First-principles data

clean CoO(100), reaction Co* + 2 CH3COOH(g) → Co vacancy holding 2 H + Co(CH3COO)2(g) at a top Co atom (originally bonded to 5 O), 1.42 nm² supercell; HSE06-D3(BJ)//r²SCAN+rVV10 (remark: r2SCAN+rVV10 missed its lab check on which materials etch; a structure isn't fully relaxed; another spin state is close in energy); overall reaction energy, normalised to the number of atoms removed: 0.60 eV
CuCl(110), reaction Cu* + Cl* + 2 SMe2(g) → Cu vacancy + CuCl(SMe2)2(g) at a top Cu atom (originally bonded to 3 Cl), 1.60 nm² cell; HSE06-D3(BJ)//r²SCAN+rVV10 (remark: not checked against measurements; the whole slab distorted, so it may not be the real surface); overall reaction energy, normalised to the number of atoms removed: 0.56 eV
BaF2(111), reaction Ba* + 2 F* + H2(g) → Ba vacancy + BaHF(g) + HF(g) at a top Ba atom (originally bonded to 7 F), 1.48 nm² supercell; r²SCAN+rVV10 (remark: this method missed its lab check on which materials etch); overall reaction energy, normalised to the number of atoms removed: 8.38 eV
CdF2(111), reaction Cd* + 2 F* + Sn(acac)2(g) → Cd vacancy + CdF(acac)(g) + SnF(acac)(g) at a top Cd atom (originally bonded to 7 F), 1.50 nm² supercell; RPBE//r²SCAN+rVV10 (remark: r2SCAN+rVV10 missed its lab check on which materials etch); overall reaction energy, normalised to the number of atoms removed: 1.72 eV
GaF3(01-12) at its fivefold site, reaction Ga* + 3 F* + 2 Htfac(g) → Ga vacancy + GaF(tfac)2(g) + 2 HF(g) (tfac = trifluoroacetylacetonate) at a top Ga atom (originally bonded to 5 F), 2.01 nm² cell; HSE06-D3(BJ)//r²SCAN+rVV10 (remark: r2SCAN+rVV10 missed its lab check on which materials etch); overall reaction energy, normalised to the number of atoms removed: 3.22 eV
(100) surface of β-ZrF4, reaction Zr* + 4 F* + 2 NMe3(g) → Zr vacancy + ZrF4(NMe3)2(g) at a top Zr atom (originally bonded to 6 F), 1.54 nm² supercell; RPBE//r²SCAN+rVV10 (remark: not checked against measurements); overall reaction energy, normalised to the number of atoms removed: -0.15 eV
periodic bulk crystal of ScF3 [Pm-3m], etch reaction ScF3(s) + iPrOH(g) → ScF2(OiPr)(g) + HF(g); r²SCAN+rVV10; overall reaction energy, normalised to the number of atoms removed: 4.26 eV
m-ZrO2(-111) fluorinated to 18.0 F per nm², reaction Zr* + 4 F* + C2H6(g) → Zr vacancy + ZrF3(C2H5)(g) + HF(g) at a top Zr atom (originally bonded to 6 F; already out on the surface, 6.4 Å from its lattice site), 1.33 nm² supercell with the surface rebuilt; ωB97M-V//r²SCAN+rVV10 (remark: r2SCAN+rVV10 missed its lab check on which materials etch; the surface has many rebuilt forms, and lower ones may exist; the surface is metastable, as it has a lower form); overall reaction energy, normalised to the number of atoms removed: 4.95 eV
clean Cr2O3(01-12), reaction Cr* + 3 CH3COOH(g) → Cr vacancy holding 3 H + Cr(CH3COO)3(g) at a top Cr atom (originally bonded to 5 O), 1.32 nm² supercell; HSE06-D3(BJ)//r²SCAN+rVV10 (remark: r2SCAN+rVV10 missed its lab check on which materials etch; the last uptake includes an O atom's return to its site); overall reaction energy, normalised to the number of atoms removed: -1.16 eV
LaF3(0001), reaction La* + 3 F* + 3 iPrOH(g) → La vacancy + La(OiPr)3(g) + 3 HF(g) at a top La atom (originally bonded to 9 F), 1.33 nm² cell; HSE06-D3(BJ)//r²SCAN+rVV10 (remark: r2SCAN+rVV10 missed its lab check on which materials etch); overall reaction energy, normalised to the number of atoms removed: 7.64 eV
α-PdCl2, (110) surface, reaction Pd* + 2 Cl* + H2O(g) → Pd vacancy + PdCl(OH)(g) + HCl(g) at a top Pd atom (originally bonded to 4 Cl), 1.55 nm² supercell; RPBE//r²SCAN+rVV10 (remark: r2SCAN+rVV10 missed its lab check on which materials etch; another spin state is close in energy); overall reaction energy, normalised to the number of atoms removed: 3.11 eV
β-ZrF4(100) with one added ZrF4 unit, reaction Zr* + 4 F* + 3 H2(g) → ZrH3F(g) + 3 HF(g) at the added Zr atom (originally bonded to 6 F), 1.54 nm² cell; rev-vdW-DF2//r²SCAN+rVV10 (remark: r2SCAN+rVV10 missed its lab check on which materials etch); overall reaction energy, normalised to the number of atoms removed: 8.34 eV
periodic bulk crystal of Y2O3 [Ia-3], etch reaction 1/2 Y2O3(s) + 3 CH3OH(g) → Y(OCH3)3(g) + 1.5 H2O(g); HSE06-D3(BJ)//r²SCAN+rVV10 (remark: only r2SCAN+rVV10 has a lab check's verdict); overall reaction energy, normalised to the number of atoms removed: 2.97 eV
periodic bulk crystal of SrF2 [Fm-3m], etch reaction SrF2(s) + 2 iPrOH(g) → Sr(OiPr)2(g) + 2 HF(g); HSE06-D3(BJ)//r²SCAN+rVV10 (remark: only r2SCAN+rVV10 has a lab check's verdict); overall reaction energy, normalised to the number of atoms removed: 5.90 eV
bulk MgO [Fm-3m], etch reaction MgO(s) + 2 HCl(g) + PEt3(g) → MgCl2(PEt3)(g) + H2O(g); RPBE//r²SCAN+rVV10 (remark: only r2SCAN+rVV10 has a lab check's verdict); overall reaction energy, normalised to the number of atoms removed: -0.36 eV
(111) surface of β-PbF2, reaction Pb* + 2 F* + 2 SiCl4(g) → Pb vacancy + PbCl2(g) + 2 SiFCl3(g) at a top Pb atom (originally bonded to 7 F), 1.35 nm² supercell; r²SCAN+rVV10 (remark: this method missed its lab check on which materials etch; may include a rearrangement of the surface; the vacancy's form may be peculiar to r2SCAN+rVV10); overall reaction energy, normalised to the number of atoms removed: 0.93 eV
periodic bulk crystal of Ga2O3 [C2/m], etch reaction 1/2 Ga2O3(s) + 3 HCl(g) + THF(g) → GaCl3(THF)(g) + 1.5 H2O(g); r²SCAN+rVV10; overall reaction energy, normalised to the number of atoms removed: -1.24 eV
bulk CuCl2 [C2/m], etch reaction CuCl2(s) + CNCH3(g) → CuCl2(CNCH3)(g); HSE06-D3(BJ)//r²SCAN+rVV10 (remark: only r2SCAN+rVV10 has a lab check's verdict); overall reaction energy, normalised to the number of atoms removed: 0.77 eV
bulk InF3 [R-3c], etch reaction InF3(s) + 2 Hacnac(g) → InF(acnac)2(g) + 2 HF(g) (acnac = 4-iminopent-2-en-2-olate); ωB97M-V//r²SCAN+rVV10 (remark: only r2SCAN+rVV10 has a lab check's verdict); overall reaction energy, normalised to the number of atoms removed: 2.16 eV
SnF4(001), reaction Sn* + 4 F* + 4 H2O(g) → Sn vacancy + Sn(OH)4(g) + 4 HF(g) at a top Sn atom (originally bonded to 6 F), 1.65 nm² supercell; RPBE//r²SCAN+rVV10 (remark: r2SCAN+rVV10 missed its lab check on which materials etch); overall reaction energy, normalised to the number of atoms removed: 2.65 eV
α-AlF3(01-12), six-coordinated site, reaction Al* + 3 F* + PEt3(g) → Al vacancy + AlF3(PEt3)(g) at a top Al atom (originally bonded to 6 F), 1.92 nm² supercell; ωB97M-V//r²SCAN+rVV10 (remark: not checked against measurements); overall reaction energy, normalised to the number of atoms removed: 3.88 eV
fluorinated rutile SnO2(110), with 9.3 F per nm², reaction Sn* + 4 F* + 3 HNMe2(g) → Sn vacancy + SnF(NMe2)3(g) + 3 HF(g) at a top Sn atom (originally bonded to 5 O and 1 F), 1.29 nm² cell; rev-vdW-DF2//r²SCAN+rVV10 (remark: r2SCAN+rVV10 missed its lab check on which materials etch; sensitive to the slab's thickness); overall reaction energy, normalised to the number of atoms removed: 6.06 eV
NiCl2(10-14), reaction Ni* + 2 Cl* + 2 NH3(g) → Ni vacancy + Ni(NH2)2(g) + 2 HCl(g) at a top Ni atom (originally bonded to 5 Cl), 1.44 nm² supercell; ωB97M-V//r²SCAN+rVV10 (remark: r2SCAN+rVV10 missed its lab check on which materials etch; another spin state is close in energy); overall reaction energy, normalised to the number of atoms removed: 5.59 eV
bare hexagonal La2O3(0001), reaction La* + 3 Hacnac(g) → La vacancy holding 3 H + La(acnac)3(g) (acnac = 4-iminopent-2-en-2-olate) at a top La atom (originally bonded to 6 O), 1.20 nm² cell; RPBE//r²SCAN+rVV10 (remark: r2SCAN+rVV10 missed its lab check on which materials etch); overall reaction energy, normalised to the number of atoms removed: -0.82 eV